La3Si5 in No. 190; DFT (r2SCAN); bare Drude plasma energy: 2.30 eV; smallest eigenvalue of the unscreened plasma frequency tensor: 1.13 eV; lowest bulk plasmon energy: 13.90 eV; solar absorptivity of the opaque material: 47 %; luminous transmittance T_lum for a 10 nm thin film: 23 %; spectral width of the indefinite-permittivity range: 0.00 eV
ScZr in No. 59; DFT (r2SCAN); bare Drude plasma energy: 3.27 eV; smallest eigenvalue of the unscreened plasma frequency tensor: 2.82 eV; lowest bulk plasmon energy: 8.57 eV; solar absorptivity of the opaque material: 42 %; luminous transmittance T_lum for a 10 nm thin film: 19 %; spectral width of the indefinite-permittivity range: 0.00 eV
Hf2BBi in No. 194; DFT (r2SCAN); bare Drude plasma energy: 4.91 eV; smallest eigenvalue of the unscreened plasma frequency tensor: 4.36 eV; lowest bulk plasmon energy: 17.85 eV; plasmonic FOM (−Re ε/Im ε) at 633 nm: 0.20; solar absorptivity of the opaque material: 43 %; luminous transmittance T_lum for a 10 nm thin film: 27 %
TaAgZn2 in No. 123; DFT (r2SCAN); bare Drude plasma energy: 5.58 eV; smallest eigenvalue of the unscreened plasma frequency tensor: 4.31 eV; lowest bulk plasmon energy: 15.76 eV; plasmonic FOM (−Re ε/Im ε) at 633 nm: 0.19; solar absorptivity of the opaque material: 40 %; luminous transmittance T_lum for a 10 nm thin film: 30 %
Pd2PtZn8 in No. 12; DFT (r2SCAN); bare Drude plasma energy: 6.94 eV; smallest eigenvalue of the unscreened plasma frequency tensor: 6.25 eV; lowest bulk plasmon energy: 13.01 eV; plasmonic FOM (−Re ε/Im ε) at 633 nm: 0.78; solar absorptivity of the opaque material: 29 %; luminous transmittance T_lum for a 10 nm thin film: 36 %
titanium(IV) telluride (TiTe2) in No. 186; r2SCAN+rVV10; bare Drude plasma energy: 2.63 eV; smallest eigenvalue of the unscreened plasma frequency tensor: 0.82 eV; lowest bulk plasmon energy: 5.99 eV; solar absorptivity of the opaque material: 56 %; luminous transmittance T_lum for a 10 nm thin film: 45 %; spectral width of the indefinite-permittivity range: 0.14 eV
Y6In5Ga in Cmmm; DFT (r2SCAN); bare Drude plasma energy: 3.55 eV; smallest eigenvalue of the unscreened plasma frequency tensor: 3.42 eV; lowest bulk plasmon energy: 12.63 eV; plasmonic FOM (−Re ε/Im ε) at 633 nm: 0.14; solar absorptivity of the opaque material: 39 %; luminous transmittance T_lum for a 10 nm thin film: 18 %
Pd4AgAu3 in P2/m; DFT (r2SCAN); bare Drude plasma energy: 5.37 eV; smallest eigenvalue of the unscreened plasma frequency tensor: 5.06 eV; lowest bulk plasmon energy: 23.24 eV; plasmonic FOM (−Re ε/Im ε) at 633 nm: 0.52; solar absorptivity of the opaque material: 33 %; luminous transmittance T_lum for a 10 nm thin film: 27 %
MgPd2Si2 in Fmmm; DFT (r2SCAN); bare Drude plasma energy: 5.22 eV; smallest eigenvalue of the unscreened plasma frequency tensor: 4.47 eV; lowest bulk plasmon energy: 17.52 eV; plasmonic FOM (−Re ε/Im ε) at 633 nm: 0.32; solar absorptivity of the opaque material: 37 %; luminous transmittance T_lum for a 10 nm thin film: 23 %
Ti3MnC2As2 in No. 156; DFT (r2SCAN); bare Drude plasma energy: 3.03 eV; smallest eigenvalue of the unscreened plasma frequency tensor: 2.94 eV; lowest bulk plasmon energy: 20.98 eV; solar absorptivity of the opaque material: 47 %; luminous transmittance T_lum for a 10 nm thin film: 26 %; spectral width of the indefinite-permittivity range: 0.00 eV
MgHfRh2 in No. 225; DFT (r2SCAN); bare Drude plasma energy: 3.16 eV; lowest bulk plasmon energy: 13.62 eV; plasmonic FOM (−Re ε/Im ε) at 633 nm: 0.79; solar absorptivity of the opaque material: 41 %; luminous transmittance T_lum for a 10 nm thin film: 48 %; absorptive part ε2 of the interband dielectric function averaged from 800 to 2500 nm: 53
Ag3Te2Se in Immm; DFT (r2SCAN); bare Drude plasma energy: 6.19 eV; smallest eigenvalue of the unscreened plasma frequency tensor: 5.76 eV; lowest bulk plasmon energy: 2.59 eV; width of the transparency window above the plasmon: 0.53 eV; plasmonic FOM (−Re ε/Im ε) at 633 nm: 6.6; solar absorptivity of the opaque material: 22 %
YScZn6 in No. 123; DFT (r2SCAN); bare Drude plasma energy: 5.56 eV; lowest bulk plasmon energy: 13.67 eV; solar absorptivity of the opaque material: 44 %; luminous transmittance T_lum for a 10 nm thin film: 19 %; spectral width of the indefinite-permittivity range: 0.00 eV; absorptive part ε2 of the interband dielectric function averaged from 800 to 2500 nm: 11
ordered Hf0.25Zr0.75Al2 in No. 156; DFT (r2SCAN); bare Drude plasma energy: 2.19 eV; smallest eigenvalue of the unscreened plasma frequency tensor: 2.08 eV; lowest bulk plasmon energy: 16.59 eV; solar absorptivity of the opaque material: 42 %; luminous transmittance T_lum for a 10 nm thin film: 18 %; spectral width of the indefinite-permittivity range: 0.00 eV
Ni6IrPd in No. 123; DFT (r2SCAN); bare Drude plasma energy: 5.84 eV; smallest eigenvalue of the unscreened plasma frequency tensor: 5.50 eV; plasmonic FOM (−Re ε/Im ε) at 633 nm: 0.58; solar absorptivity of the opaque material: 27 %; luminous transmittance T_lum for a 10 nm thin film: 17 %; spectral width of the indefinite-permittivity range: 0.00 eV
CaCu3Al2 in No. 63; DFT (r2SCAN); bare Drude plasma energy: 4.23 eV; smallest eigenvalue of the unscreened plasma frequency tensor: 4.03 eV; lowest bulk plasmon energy: 12.77 eV; plasmonic FOM (−Re ε/Im ε) at 633 nm: 0.46; solar absorptivity of the opaque material: 36 %; luminous transmittance T_lum for a 10 nm thin film: 28 %